| Formula | Case | Theory | Remark | Result |
|---|---|---|---|---|
| diamond cubic elemental silicon | F_{i}-C_{i} pair, charge -1, Cs symmetry, atom: the defect's C, with 3 Si as neighbours | r²SCAN | further local modes may be missing | Einstein frequency along the stiffest axis (all other atoms fixed) 881 cm-1; second-highest vibrational wavenumber from the single-atom partial Hessian (all other atoms frozen) 819 cm-1; single-atom vibrational frequency in the softest direction with all other atoms frozen 243 cm-1 |
| bare Ru(0001) slab | reaction [C2H2N3]H* + Ru(EtCp)2 → [C2H2N3]Ru(EtCp)* + EtCpH (Ru(EtCp)2 = bis(ethylcyclopentadienyl)ruthenium) at a full inhibitor layer of 1,2,4-triazole (bound by triazole → C2H3N3*; 3.8 per nm²), less one molecule per cell,, 1.57 nm² supercell, gas pressure 10 Pa | transition-state theory on optB88-vdW//r²SCAN+rVV10 | not checked against measurements; an unconfirmed saddle; with estimated vibrations | base-10 logarithm of the unimolecular rate constant from the adsorbed state in s⁻¹ at 250 °C -8.5 |